Calculated properties

With HSE06 hybrid DFT, we obtain for ScIn(PO4)2 (310) (space group I-4m2) (outermost layer O (out of InPO2), subsurface O, O, ScP and O, from the bulk band edges) an IP of 9.35 eV. With r2SCAN+rVV10, we obtain for ammonium tetrafluoroaluminate (100) (space group P4_2/mbc) (outermost layer F, subsurface H, from the bulk band edges) an IP of 9.35 eV. Calculations on NdTiO3 (010) (space group Pnma) (outermost layer a half-occupied layer of NdO, subsurface O, from the bulk band edges) with HSE06 hybrid DFT (remark: 4f levels left out) yield an IP of 2.75 eV. With HSE06 hybrid DFT, we obtain for YZnPO (10-14) (space group R-3m) (outermost layer ZnO, subsurface P, from the bulk band edges) an IP of 4.48 eV. With HSE06 hybrid DFT, we obtain for K2PdP2 (010) (space group Cmcm) (outermost layer K, subsurface 2 P, from the bulk band edges) (remark: The ionisation energy lies outside the usual range, so it may be wrong) an IP of 2.13 eV. With HSE06 hybrid DFT, we obtain for AgPdRhO4 (001) (space group Imma) (outermost layer 2 O, subsurface 2 Rh, from the bulk band edges) an IP of 6.04 eV. With r2SCAN meta-GGA, we obtain for Cu3POSe3 (110) (space group Cm) (outermost layer a half-occupied layer of Se, subsurface CuSe, from the bulk band edges) an IP of 5.16 eV. Calculations on the (010) surface of M-type GdTaO4 (space group C2/c) (ending in 2 O over Gd, from the bulk band edges) with r2SCAN meta-GGA yield an IP of 7.69 eV. Calculations on MgVN2 (110) (space group P2/c) (outermost layer N, subsurface Mg, from the bulk band edges) with r2SCAN meta-GGA yield an IP of 3.94 eV. With r2SCAN+U, we obtain for Y3MoO7 (001) (space group C222_1) (outermost layer Y2O3, subsurface 2 O, from the bulk band edges) an IP of 3.56 eV. With HSE06 hybrid DFT, we obtain for C4H4N4O2Zn (10-2) (space group P2_1/c) (outermost layer H, subsurface O, from the bulk band edges) an IP of 8.21 eV. Calculations on Sr2CaBi2 (10-11) (space group P-3m1) (outermost layer Sr, subsurface Bi, from the bulk band edges) with HSE06 hybrid DFT yield an IP of 2.70 eV.